DFT results

GGA-PBEsol predicts that AlIn5N3Sb3 in No. 38 has a ΔEf of 0.32 eV atom⁻¹.
TPSS predicts that Hf2PbBaO6 in No. 25 (remark: doubtful: it includes the strain energy of another functional's geometry) has a ΔEf of -3.04 eV atom⁻¹.
vdW-DF-cx gives AlRh3Pt in No. 44 a ΔEf of -0.38 eV atom⁻¹.
DFT-LDA gives Sn3SSe2Te3 in No. 156 (remark: doubtful: it includes the strain energy of another functional's geometry) a ΔEf of -0.19 eV atom⁻¹.
MACE-MPA-0 (machine-learned potential) predicts that Mo4SiGe in No. 26 has a ΔEf of -0.11 eV atom⁻¹.
GGA-PBEsol gives LaHI2 in No. 160 (remark: doubtful: it includes the strain energy of another functional's geometry) a ΔEf of -1.70 eV atom⁻¹.
SevenNet-0 (machine-learned potential) predicts that Au3Cu3Pt2 in No. 6 (ordered Pm structure with 33% unlike-atom pairs) has a ΔEf of -0.03 eV atom⁻¹.
GGA-PBEsol gives Ti7Rh in No. 225 a ΔEf of -0.07 eV atom⁻¹.